Computed values

α-Al₂O₃ in R-3c, hafnium–oxygen complex (Hf_Al–Oᵢ), charge +2, spin 1/2, about C1 symmetry, nucleus: O with 4 Al at 1.87 to 2.03 Å, 3.55 Å from the atom with the most spin by r²SCAN on HSE06 geometries (remark: in a test radical the isotropic part was over 25% off the all-electron value) → isotropic ¹⁷O hyperfine coupling a -5.13 MHz, axial ¹⁷O hyperfine coupling b (A∥ = a + 2b) -3.59 MHz
monoclinic HfO2 in P21/c, Nb on Hf's site next to Sr on Hf's site, charge 0, spin 1/2, about C1 symmetry, nucleus: O with 2 Hf at 2.03 to 2.09 Å, 1 O at 2.08 Å and 1 Sr at 2.37 Å, with the most spin by PBEsol on HSE06 geometries (remark: this charge is never the stable one) → isotropic ¹⁷O hyperfine coupling a -36.5 MHz, axial ¹⁷O hyperfine coupling b (A∥ = a + 2b) -74.8 MHz, quadrupole coupling eQVzz/h of ¹⁷O -7.00 MHz, net spin on the atom (in its Voronoi cell) 0.472 electrons